HSE run on YNi4B (P6/mmm), at the r2SCAN equilibrium geometry finished: mean Fermi velocity = 6.11 ×10⁵ m/s
DD-PBE0 on r2SCAN geometries run on Rh atom inserted into amorphous Si3N4, defect charge +1, E_F at mid-gap, mean over cells (lowest-energy site in each) (remark: not checked against measurements; a learned potential made the glass; the guest binds to a flaw of the glass in some cells) finished: solution energy (against a free Rh atom) = -3.01 eV